* CdZn3O4 (Pmn21), (210) surface: DFT-r2SCAN surface energy γ 1.02 J m-2
* Lu2Si2O7 (Fd-3m): DFT-r2SCAN K0 255 GPa
* MnTi2O6 (C2/m): r2SCAN+U K0 192 GPa
* Cd2ZnTeSe2 (P3m1): DFT-HSE06 calculated smallest direct gap 0.81 eV, bandgap calculated with spin–orbit coupling (SOC) 0.51 eV
* Sc10Mg5B12F3 (P31m): DFT-r2SCAN K0 77 GPa
* CsSc16Hf12B6S24 (P2/m): r2SCAN+rVV10 V/N 17.9 Å³/atom
* Ca3GeSe2S2 (Pmn21): r2SCAN+rVV10 hydrogenic donor ionization energy ED 8.0 meV, effective donor Bohr radius aD 27.9 Å, static relative permittivity εr screening a point charge 31.3
* Na3Cd14RhTe16 (C2): r2SCAN+rVV10 V/N 33.3 Å³/atom
* B7AsO12 (P21/c): DFT-HSE06 calculated energy band gap 6.97 eV
* NbTcOsAl (F-43m), (331) surface: DFT-r2SCAN surface energy γ 2.92 J m-2
* Ga3Mo6N4 (P-6m2): DFT-r2SCAN K0 250 GPa
* CsTa14W20Sb4 (P4/mmm): DFT-r2SCAN total magnetic moment per atom 0.00 μB per atom
* CsBiHf2S6 (Pnma): a learned potential, on slabs that it relaxed and DFT didn't mean surface energy γ of the equilibrium morphology (slabs relaxed by ML force field, not by DFT) 0.40 J m-2, surface area share of the dominant form in the equilibrium morphology (slabs relaxed by ML potential, not DFT) 46 %, flatness of the Wulff construction from slabs optimized with a machine-learned interatomic potential and not with DFT 1.33, Wulff shape elongation (MLIP-relaxed slabs, no DFT relaxation) 1.67, equilibrium morphology sphericity (slabs optimised by ML potential, not by DFT) 0.84
* RbHf4N5 (P-6m2): DFT-r2SCAN total magnetic moment per atom 0.00 μB per atom
* SiSe (Cmcm): r2SCAN+rVV10 mass per unit volume 3.62 g/cm^3, decomposition energy ΔEd (compound minus competing phases) 49 meV per atom, cohesive energy (E_coh) 4.09 eV per atom
* Bi24V2O41 (C2): DFT-r2SCAN formation energy per atom -1.45 eV per atom